Simulation summary

MnIn(BF4)2 (P-3m1); r²SCAN+U shifted to the HSE06 gap; 589 nm absorption coefficient due to k-conserving transitions: 17 per μm
SnV4Te8 (F-43m); r²SCAN+SOC; magnetocrystalline anisotropy constant: 0.019 MJ/m³; anisotropy energy E_ani: 0.011 meV per magnetic atom